Simulation summary

formula  space group  system  functional  longitudinal modulus, as AMSET was given it [GPa]
AgScTe2  P63mc  temperature: 900, bands: hse06, carriers: holes, doping: 19  strained cells' stresses (r²SCAN)  73
InSnAsSe  R3m, no. 160  temperature: 300, bands: hse06, carriers: electrons, doping: 19  strained cells' stresses (r²SCAN+rVV10)  45
AgCu₃O₂  I4₁32, no. 214  temperature: 600, bands: hse06, carriers: holes, doping: 19  strained cells' stresses (r²SCAN+U)  111
ordered AgIn₀.₅Al₀.₅O₂  P-3m1, no. 164  -  strained cells' stresses (r²SCAN)  196